DFT results

HSE06 hybrid DFT run on trigonal As2CoO6 (P-31m) (remark: not the ground state) finished: E_form = -1.36 eV atom⁻¹
DFT-LDA run on cubic Ge3Y (Pm-3m) finished: E_form = -0.49 eV atom⁻¹